Li7Mg [P-6m2, #187], neutral interstitial H atom, 48-site supercell / DFT-PBE / DOS near EF (about ±0.4 eV): 0.433 states/eV per atom
ordered In0.5Ga0.5S0.25Se0.75 [P3m1, #156], Sn replacing Ga (next to 1 Ga and 3 Se), site fraction 1/8 / PBE+D3 / calculated largest energy gap near the Fermi level: 0.273 eV / calculated HOMO-LUMO gap: 0.000 eV
ordered ReMoS1.5SeTe1.5 [Cm, #8] / SevenNet-l3i5 (machine-learned potential) (remark: doubtful: it includes the strain energy of another functional's geometry) / heat of formation: -0.3 eV/atom
Ga2AlAsSb2 [I-4m2, #119], (100) surface plane, 10.7 Å thick film / DFT-PBEsol / calculated bandgap energy: 0.0 eV
MgHf [R-3m, #166], neutral vacancy on the Mg sublattice, Hf-rich limit, 32-atom supercell / DFT-PBEsol / defect formation enthalpy ΔHf: 1.9 eV
ordered Sn0.5Ge0.5Se0.5Te0.5 [R3m, #160], (11-20) surface plane, 6.3 Å thick film / optB88-vdW / E_vac − E_VBM: 5.0 eV
Si2CGe [P3m1, #156], (11-20) surface plane, 5.2 Å thick film / DFT-PBE / E_surf: 0.6 J/m²
NaZnSb, (100) slab, approximately 9 Å thick, with Mg on the outermost Zn sites / DFT-PBEsol / CBM depth below vacuum: 3.2 eV
delta′-NbN [P6_3/mmc, #194], C replacing N, site fraction 1/18 / SevenNet-l3i5 (machine-learned potential) / energy of substitution: 1.0 eV
RuCuAl4 [R-3m, #166] / DFT-PBE / DOS near EF (about ±0.2 eV): 0.374 states/eV per atom
MnBi2Te4 [R-3m], sheet, 2 layers / PBE+D3(BJ) / CBM depth below vacuum: 4.1 eV
PdNiSi2 [Pmc21], (010) surface, 17.5 Å film / DFT-PBEsol / E_surf: 2.0 J/m²